Calculated properties

* monoclinic HfO2, silver on the hafnium site, total magnetization (μB): 0 for q = +1, 1 for q = 0: DD-r2SCAN (remark: one charge is never the lowest (negative U)) mass-weighted displacement ΔQ between the charge states (+1/0) 4.50 amu^½ Å, largest displacement of an atom between the charge states (+1/0) 0.67 Å
* amorphous indium gallium zinc oxide (In:Ga:Zn = 1:4:1 in atomic ratio) with interstitial hydrogen, independent structural model 3 with 174 atoms: DD-PBE0 (remark: a learned potential made the glass; the activation energy is too high, to judge by measurements) long-range migration barrier from the deepest site (charge +1) 1.37 eV